1. tetragonal MoRu4Al3 [I4/mmm], neutral Ru antisite on the Mo site (Ru(Mo)), supercell of 32 atoms: rev-vdW-DF2 D(E) averaged from about 0.4 eV below to about 0.4 eV above E_F 0.588 states/eV per atom
2. trigonal Hf2NiCu3Al2 [P3m1], substitutional Zr on the Hf site (Zr(Hf)) (14-fold site), on 1 of 8 sublattice sites: r2SCAN energy of substitution -0.1 eV
3. trigonal Sc3UCo6Ge2 [P3m1]: LDA+SOC D(E) averaged from about 0.4 eV below to about 0.4 eV above E_F 1.113 states/eV per atom
4. triclinic Ag2ZnSnS3Te [P1], substitutional Bi on the Te site (Bi(Te)), on 1 of 5 sublattice sites: MACE-MPA-0 (machine-learned potential) energy of substitution 0.9 eV
5. orthorhombic CdHgSeTe [Pmc2_1], substitutional P on the Te site (P(Te)), dopant: P, 25%: LDA theoretical highest occupied to lowest unoccupied eigenvalue gap 0.000 eV
6. FrRb4H5 [Immm], (100) surface, 8.5 Å film: HSE06 theoretical minimum direct energy gap 3.184 eV
7. tetragonal Nb5Ru [P4/mmm], (110) facet, thickness t = 9.1 Å: r²SCAN+D3(BJ) surface energy σ 2.9 J/m^2
8. orthorhombic TiCoSn [Pnma], substitutional Zn on the Sn site (Zn(Sn)), on 1 of 8 sublattice sites: r2SCAN (remark: doubtful: the average over energy may be far from the value at the Fermi level itself, and can even change the other way) D(E) averaged from about 0.4 eV below to about 0.4 eV above E_F 0.544 states/eV per atom
9. trigonal AgInP2Se6 [P-31c], 2D sheet, number of layers: 1: r²SCAN+D3(BJ) electron affinity 4.3 eV
10. orthorhombic bismuth metasilicate [Cmc2_1]: SevenNet-0+D3(BJ) (machine-learned potential) volume per atom 14 Å³/atom
11. hexagonal C40 titanium disilicide, substitutional Cd on the Si site (Cd(Si)), dopant: Cd, 5.56%: AM05 D(E) averaged from about 0.4 eV below to about 0.4 eV above E_F 0.515 states/eV per atom
12. tetragonal Sc3In2Al [P4/mmm], substitutional Cd on the In site (Cd(In)), on 1 of 8 sublattice sites: r2SCAN lattice parameter along the a axis 3.172 angstrom, c 12.66 angstrom, average bond length at the dopant site (12 nearest neighbors) 3.138 angstrom, ΔV_atom/V_atom -0.198 %
13. orthorhombic lead hexafluorozirconate [Cmme]: PBEsol volume per atom 14 Å³/atom
14. tetragonal BiAlO3 [P4mm], substitutional Ge on the Bi site (Ge(Bi)), on 1 of 8 sublattice sites: r2SCAN net magnetic moment of the simulation cell (spin only) 1 μB, largest atomic spin magnetic moment 0.216 μB
15. monoclinic Cu2Ti3O8 [C2/m]: r²SCAN+D3(BJ) (remark: not the ground state) largest atomic spin magnetic moment 0.682 μB
16. MgAu2F8 [C2/m]: r²SCAN+rVV10 ΔE_f -1.9 eV/atom
17. tetragonal Mg4AgGa5 [P4/mmm], (110) facet, thickness t = 6.3 Å: r²SCAN+SOC WF 3.9 eV
18. tetragonal Rh2Pt [I4/mmm], (100) facet, thickness t = 6.8 Å: HSE06 WF 4.8 eV
19. tetragonal strontium molybdate, substitutional Rh on the Sr site (Rh(Sr)), on 1 of 4 sublattice sites: HSE06 energy of substitution 7.8 eV
20. tetragonal CoGaGe [P4/nmm], substitutional Au on the Co site (Au(Co)), on 1 of 8 sublattice sites: BEEF-vdW (remark: doubtful: it includes the strain energy of another functional's geometry) energy of substitution 1.5 eV
21. monoclinic Y3CoTe [P2_1/m], (010) facet, thickness t = 9.7 Å: vdW-DF-cx WF 2.5 eV
22. SnSiGe2 [Imm2], (110) surface, 7.8 Å film, hydrogen-capped: vdW-DF VBM depth below vacuum 5.0 eV
23. Ga5AlP5As [P3m1], N substituting for P (site 1 of 5), 1 in 15: M08-SO theoretical largest eigenvalue gap in the neighborhood of the Fermi level 3.257 eV, theoretical highest occupied to lowest unoccupied eigenvalue gap 3.257 eV
24. monoclinic Sn6GeSi5 [Pm], substitutional Al on the Si site (Al(Si)) (site 3 of 5), on 1 of 10 sublattice sites: HSE06 energy of substitution 0.1 eV
25. CaLaPt4Sn2 [P-6m2], Pb substituting for Sn, 1 in 8: r2SCAN D(E) averaged from about 0.4 eV below to about 0.4 eV above E_F 0.476 states/eV per atom
26. RbAuC2 [P4/mmm], (110) surface, 6.3 Å film: PBEsol theoretical energy gap 2.2 eV
27. monoclinic TaSnSSe3 [Pm], 2D sheet, number of layers: 1: r²SCAN+D3(BJ) average nearest-neighbor distance 2.565 angstrom, thickness t measured between outermost atomic centres 3.107 angstrom, lattice parameter along the a axis 3.637 angstrom, unit-cell edge length b 6.715 angstrom
28. BaPdCu5P2 [P4/mmm], neutral P-on-Pd antisite, 36-atom cell: HSE06 D(E) averaged from about 0.4 eV below to about 0.4 eV above E_F 0.238 states/eV per atom
29. orthorhombic CoGa2Al6 [Immm], (100) facet, thickness t = 8.2 Å: r2SCAN WF 4.5 eV
30. tetragonal Ga2Se2Te [I4_1md]: DD-RSH-CAM theoretical largest eigenvalue gap in the neighborhood of the Fermi level 3.056 eV, theoretical highest occupied to lowest unoccupied eigenvalue gap 3.056 eV
31. VS2 [Cmce], sheet, 1 layer: r²SCAN+D3(BJ) energy of cleavage 0.4 J/m^2
32. tetragonal Be12Pd [I4/mmm], neutral H interstitial (H(i)), supercell of 52 atoms: PBEsol D(E) averaged from about 0.4 eV below to about 0.4 eV above E_F 0.154 states/eV per atom